Calculated properties

TiSi (Cmmm), Sc substituting for Ti, 1 in 16 by r2SCAN meta-GGA => near-Fermi-level density of states (DOS, window half-width ≈ 0.4 eV) 0.553 states/eV per atom
PdPt6Li (P4/mmm, #123) by RPBE => near-Fermi-level density of states (DOS, window half-width ≈ 0.4 eV) 1.050 states/eV per atom
Ge2InSbTe5 (P3m1, #156), neutral O in an interstitial position (O_i), 36-atom cell by DFT (PBE) => near-Fermi-level density of states (DOS, window half-width ≈ 0.4 eV) 0.339 states/eV per atom
NiPt5GeSi5 (Pm) by DFT-LDA => near-Fermi-level density of states (DOS, window half-width ≈ 0.4 eV) 0.236 states/eV per atom
TaTiO4 (Cmmm, #65), substitutional Sb impurity at the Ta site (Sb_Ta), under -1% of biaxial strain in the (100) plane ({110} on the underlying tetragonal axes), 1 in 4 by DFT (PBEsol) (remark: doubtful) => near-Fermi-level density of states (DOS, window half-width ≈ 0.4 eV) 0.325 states/eV per atom, DOS spin polarization near EF 8.47 %, total spin moment ms of the cell 0.368 μB, maximum spin magnetic moment on a single atom 0.103 μB
Au3Ag3Sn2 (P-6m2), neutral Au vacancy, 24-atom cell by DFT (PBEsol) => near-Fermi-level density of states (DOS, window half-width ≈ 0.4 eV) 0.296 states/eV per atom
Al2CuSiN4 (P-6m2, #187), neutral Al-on-Cu antisite defect (Al_Cu), 32-atom cell by DFT (PBEsol) => near-Fermi-level density of states (DOS, window half-width ≈ 0.4 eV) 0.113 states/eV per atom
TiTa2C3 (C2/m, #12), substitutional Ge impurity at the C site (Ge_C) (next to 6 Ta), under -0.75% of biaxial strain in the (11-20) plane ({110} on the underlying cubic axes), 1 in 12 by r²SCAN+rVV10 => near-Fermi-level density of states (DOS, window half-width ≈ 0.4 eV) 0.289 states/eV per atom
Mo2WTaN4 (P3m1, #156) by DFT (PBE) => near-Fermi-level density of states (DOS, window half-width ≈ 0.4 eV) 0.320 states/eV per atom
HfRu2IrO8 (Immm) by DFT (PBE) => near-Fermi-level density of states (DOS, window half-width ≈ 0.4 eV) 0.606 states/eV per atom
HfNbSi2O8 (I-4m2), Al substituting for Si (site 1 of 2), 1 in 6 by DFT (PBE) => near-Fermi-level density of states (DOS, window half-width ≈ 0.4 eV) 0.200 states/eV per atom
MoWGe2Si2 (P4mm, #99) by DFT (PBEsol) => near-Fermi-level density of states (DOS, window half-width ≈ 0.4 eV) 0.189 states/eV per atom, modulus of rigidity (Hill average) 169.6 GPa, Hill Young's modulus EH 399.2 GPa, elastic tensor component C11 386.4 GPa, elastic tensor component C12 121.5 GPa, elastic tensor component C13 97.85 GPa